DFT results

r2SCAN meta-GGA predicts that Mg on Si's site next to Ti on Si's site in β-Si3N4 (space group P63/m) (charge -2, C1 symmetry) has an average distance between the defect Mg atom and 4 neighboring N atoms of 1.944 Å and a total spin magnetic moment of 0 μ_B.